Calculated properties

(Mg, Ta)-codoped w-AlN with Mg on 25% and Ta on 12.5% of cation sites, fully relaxed, single Al₃₀Mg₁₂Ta₆N₄₈ SQS
functional: r2SCAN+rVV10
volume/cation: 22.64 Å³
axial ratio c/a: 1.570
average internal structural parameter u: 0.3865

polar orthorhombic (Pca21) ZrO2 with Sc on 3.12% of the cation sites and Ta on 3.12% of the cation sites, stress-free, one quasi-random Zr30ScTaO64 cell, uniform polarization reversal with oxygen crossing the cation planes, through Pbcm
functional: r2SCAN+rVV10
V‡ per cation site: 32.92 Å³
calculated bandgap energy (at the transition state): 4.27 eV

wurtzite AlN doped with 8.33% Sb on the cation sites, fully relaxed, single Al₄₄Sb₄N₄₈ SQS
functional: r2SCAN+rVV10
volume/cation: 21.75 Å³
axial ratio c/a: 1.621
average internal structural parameter u: 0.3892

antipolar Pbca-ZrO₂ with 6.25% of the host cations replaced by germanium, film constrained in plane to the (001) net of the polar phase, biaxially strained by +2%, own lowest-energy orientation, alloy modeled by one Zr₃₀Ge₂O₆₄ SQS
functional: r2SCAN+rVV10
volume/cation: 34.22 Å³
σ∥ (mean in-plane stress, tensile positive): 8.7 GPa

cubic rocksalt (B1) AlN doped with germanium on 18.8% of the cation sites, charge-balanced by vacancies on 6.25% of the cation sites, fully relaxed, single Al₃₆Ge₉N₄₈ SQS
functional: r2SCAN+rVV10
volume/cation: 16.75 Å³

Mo-substituted orthorhombic Pca2_1 HfO₂ (Mo on 12.5% of cation sites) compensated by vacancies on 6.25% of cation sites, zero stress, single Hf₂₆Mo₄O₆₄ SQS, homogeneous polarization switching via Pbcm, O ions crossing the cation planes
functional: r2SCAN+rVV10
V‡ per cation site: 32.48 Å³
calculated bandgap energy (at the transition state): 2.24 eV

calcium-doped ZrO₂ in the polar Pca2_1 phase, Ca on 3.12% of cation sites with compensating V_O on 1.56% of O sites, (111)-oriented film at +1% biaxial strain, single Zr₃₁CaO₆₃ special quasirandom structure
functional: r2SCAN+rVV10
volume/cation: 34.45 Å³
average anion off-centering along the polar direction, relative to the fluorite sites: 0.265 Å
σ∥ (mean in-plane stress, tensile positive): 3.3 GPa

h-BN-like AlN with 4.17% Gd substitution on the cation sublattice, layers constrained to be planar, fully relaxed, single Al₄₆Gd₂N₄₈ SQS
functional: r2SCAN+rVV10
volume/cation: 20.07 Å³
axial ratio c/a: 1.266

HfO₂ (polar orthorhombic, Pca2_1) co-doped with La on 3.12% and Al on 3.12% of cation sites, with charge-compensating vacancies on 1.56% of the O sublattice, zero pressure, single Hf₃₀LaAlO₆₃ SQS realization, uniform (no nucleation or domain walls) switching through the tetragonal phase
functional: r2SCAN+rVV10
remark: the tetragonal structure is distorted
V‡ per cation site: 33.39 Å³
calculated bandgap energy (at the transition state): 4.32 eV

wurtzite Ga₀.₇₅Sc₀.₂₅N doped with 12.5% Lu on the cation sites, fully relaxed, single Ga₃₀Sc₁₂Lu₆N₄₈ SQS
functional: r2SCAN+rVV10
volume/cation: 25.10 Å³
axial ratio c/a: 1.547
average internal structural parameter u: 0.3918

wurtzite Al₀.₇₅Sc₀.₂₅N doped with 8.33% Y on the cation sites, (0001)-oriented film at +1% biaxial strain, single Al₃₂Sc₁₂Y₄N₄₈ special quasirandom structure
functional: r2SCAN+rVV10
volume/cation: 23.69 Å³
axial ratio c/a: 1.499
average internal structural parameter u: 0.4008
σ∥ (mean in-plane stress, tensile positive): 2.8 GPa

antipolar Pbca Hf₀.₅Zr₀.₅O₂ with a cation-site Sn fraction of 6.25% and an uncompensated O-site vacancy fraction of 1.56%, fully relaxed, single Hf₁₅Zr₁₅Sn₂O₆₃ SQS
functional: r2SCAN+rVV10
volume/cation: 33.29 Å³

polar orthorhombic (Pca21) ZrO2 with Co on 6.25% of the cation sites and compensating vacancies on 3.12% of the O sites, stress-free, one quasi-random Zr30Co2O62 cell, uniform polarization reversal with the polar and spacer layers swapping roles
functional: r2SCAN+rVV10
V‡ per cation site: 33.88 Å³
calculated bandgap energy (at the transition state): 2.05 eV

ytterbium-doped ZrO₂ in the polar Pca2_1 phase, Yb on 12.5% of cation sites with compensating V_O on 3.12% of O sites, fully relaxed, single Zr₂₈Yb₄O₆₂ SQS
functional: r2SCAN+rVV10
volume/cation: 34.36 Å³
average anion off-centering along the polar direction, relative to the fluorite sites: 0.222 Å

ZrO₂ (polar orthorhombic, Pca2_1) co-doped with Al on 6.25% and Ge on 3.12% of cation sites, with charge-compensating vacancies on 1.56% of the O sublattice, fully relaxed, single Zr₂₉Al₂GeO₆₃ SQS
functional: r2SCAN+rVV10
remark: the polar phase is strongly distorted
volume/cation: 33.48 Å³
average anion off-centering along the polar direction, relative to the fluorite sites: 0.194 Å

La-substituted Al₀.₇₅Sc₀.₂₅N in the rocksalt structure (La cation-site fraction 2.08%), fully relaxed, single Al₃₅Sc₁₂LaN₄₈ SQS
functional: r2SCAN+rVV10
volume/cation: 18.64 Å³

Ti-substituted Pca2₁ HfO₂, 6.25% of cation sites, (111)-oriented film at +2% biaxial strain, single Hf₃₀Ti₂O₆₄ special quasirandom structure
functional: r2SCAN+rVV10
volume/cation: 33.63 Å³
average anion off-centering along the polar direction, relative to the fluorite sites: 0.249 Å
σ∥ (mean in-plane stress, tensile positive): 5.9 GPa

wurtzite AlN with P on 4.17% of the anion sites, stress-free, Al48P2N46 cell
functional: r2SCAN+rVV10
volume/cation: 21.36 Å³
axial ratio c/a: 1.600
average internal structural parameter u: 0.3822

rock salt Al0.67Sc0.33N with compensating vacancies on 4.17% of the cation sites and compensating vacancies on 4.17% of the N sites, fully relaxed, single Al₃₀Sc₁₆N₄₆ SQS
functional: r2SCAN+rVV10
volume/cation: 18.85 Å³

t-phase (P42/nmc) ZrO₂ with Gd and Ce dopants on 12.5% and 6.25% of the cation sites and compensating vacancies on 3.12% of the O sublattice, fully relaxed, single Zr₂₆Gd₄Ce₂O₆₂ SQS
functional: r2SCAN+rVV10
volume/cation: 34.58 Å³

wurtzite Al0.75Sc0.25N with Y on 16.7% of the cation sites, (0001) film at +1% biaxial strain, one quasi-random Al28Sc12Y8N48 cell, lowest unconstrained path found for polarization reversal in 48 formula units
functional: r2SCAN+rVV10
V‡ per cation site: 24.79 Å³
ratio of lattice constants c/a at the transition state: 1.476
calculated bandgap energy (at the transition state): 2.97 eV

(Ca, Si)-codoped w-AlN with Ca on 8.33% and Si on 8.33% of cation sites, (0001) layer under equibiaxial strain of +1%, one Al₄₀Ca₄Si₄N₄₈ special quasi-random cell, domain-wall-free polarity inversion through the h-BN-like layered structure
functional: r2SCAN+rVV10
V‡ per cation site: 19.22 Å³
ratio of lattice constants c/a at the transition state: 1.391
calculated bandgap energy (at the transition state): 3.54 eV

Mg-doped antipolar orthorhombic Pbca Hf₀.₅Zr₀.₅O₂ with 6.25% Mg on the cation sites and 3.12% charge-compensating O vacancies on the O sites, fully relaxed, single Hf₁₅Zr₁₅Mg₂O₆₂ SQS
functional: r2SCAN+rVV10
volume/cation: 33.19 Å³

La-Ta co-doped Pbcn HfO₂ (3.12 cat.% La, 3.12 cat.% Ta), fully relaxed, single Hf₃₀LaTaO₆₄ SQS
functional: r2SCAN+rVV10
volume/cation: 36.66 Å³